Calculated properties

Task: estimate the PBE result for Ru2BSb (P2_1).
Answer: average distance from the Ru site to the atoms in its nearest-neighbour shell 2.214 Å

Q: What does PBEsol give for RuNiGeSi (Pm)?
A: The average distance from the Ru site to the atoms in its nearest-neighbour shell is 2.550 Å.